1. Sn5Te7 in P-3m1, P substituting for Te (site 1 of 4), 1 in 21: rVV10 substitution energy E_sub 0.98 eV
2. MgPtCuIn in #216, (110) facet, 9.0 Å film: GGA-PBEsol (remark: doubtful) work function φ 4.14 eV
3. SnGe5 in #36, (100) facet, 12.3 Å film, hydrogen-capped: HISS ionization potential 4.81 eV
4. ScRuGa in #189, neutral gallium vacancy (VGa) (next to 3 Ru and 6 Sc), 27-atom cell: HSE06 hybrid DFT density of states within about 0.4 eV of the Fermi energy 0.352 states/eV per atom
5. LiMgLa2Au4Zn4 in #12: SevenNet-l3i5 (machine-learned potential) isotropic shear modulus μ (Hill approximation) 10.85 GPa, aggregate Young's modulus Y (VRH) 30.74 GPa, maximum zone-centre phonon frequency ω_max of the modelled cell 258.6 cm-1, alloy formation enthalpy from the P-3m1 parent compounds MgLaAu2Zn2 and LiLaAu2Zn2 0.961 meV per atom, VRH Poisson's ratio 0.417, longitudinal sound velocity v_l (polycrystalline) 2.894 km/s
6. CaCo2SiGe in #107, tin at the silicon position (SnSi), 1 in 5: DFT-LDA density of states within about 0.4 eV of the Fermi energy 0.589 states/eV per atom
7. orthorhombic Cd2SnO4: DFT-LDA ΔE_f -1.50 eV atom⁻¹
8. Ca2MnI6 in #148: DFT-LDA largest on-site spin moment 4.293 Bohr magnetons